crystal & system & method & remark & result \\
\hline
nitrided Si(110)/SiO$_2$ stack & Si atom (bonded to 3 Si at 2.35 to 2.37 Å; 0.0 Å from the defect's centre; 0.6 Å into the Si from the interface) at a Si dangling bond (backed by three Si, a centre of the Pb family) (charge -1; 0.6 Å into the Si from the interface) in a stack & PBEsol ΔSCF on HSE06 geometries & atoms' shifts narrowly missed their lab check; one small model of the interface; the frozen core made Si's shifts 12% too large in test molecules & Si 2p core-level shift relative to the same atom in the defect-free structure -1.31 eV; initial-state contribution to the Si 2p core-level shift relative to the same atom without the defect -1.03 eV; final-state relaxation contribution to the Si 2p BE shift vs. the same atom with no defect -0.28 eV \\
Si & S-Pt pair (S$_{\mathrm{Si}}$–Pt$_{\mathrm{Si}}$), charge +2, atom: Si with 3 Si at 2.34 to 2.36 Å and 1 S at 2.35 Å, 2.4 Å from the defect & r2SCAN ΔSCF & such values missed their lab check; one k-point can split like atoms by about 0.3 eV; the frozen core may make Si's shifts 10 to 20% too large & Si 2p BE shift vs. pristine crystal 1.41 eV; initial-state component of the silicon 2p XPS chemical shift, referenced to the defect-free host 1.44 eV; final-state contribution to the Si 2p core-level shift relative to the perfect crystal -0.03 eV \\
SiO2 on the polar faces of 4H-SiC (model 3) & Si atom (bonded to 3 O at 1.67 to 1.78 Å and 2 C at 1.95 to 2.09 Å; bonded to the added C; 1.2 Å into the amorphous SiO2 from the interface at the C face (000-1) of 4H-SiC) at interstitial C (charge -1; spin moment 1 μB; 0.4 Å into the amorphous SiO2 from the interface at the C face (000-1) of 4H-SiC) in a stack & PBEsol ΔSCF on HSE06 geometries & atoms' shifts narrowly missed their lab check; one small model of the interface; the mean of any spin-split line; a lower structure may be missing; the frozen core made Si's shifts 12% too large in test molecules; includes this model's interface dipole; not converged with the cell's size & E$_B$(Si 2p) − ⟨E$_B$⟩(Si 2p inside defect-free 4H-SiC) 0.67 eV \\